First-principles data

[r²SCAN] LuPdGa (100) (No. 62): surface energy per unit area = 1.5 J m⁻²
[r²SCAN] TiRh2Be (100) (No. 225): surface energy per unit area = 2.8 J m⁻²
[r²SCAN] AgInAl4Se8 (No. 216): formation energy per atom = -0.8 eV/atom
[HSE06+D3] HgBeTe2 (No. 122): calculated minimum direct energy gap = 1.91 eV, calculated band gap including spin-orbit coupling = 1.61 eV, D_calc = 7.29 g cm⁻³, decomposition energy ΔEd (compound minus competing phases) = 11 meV atom⁻¹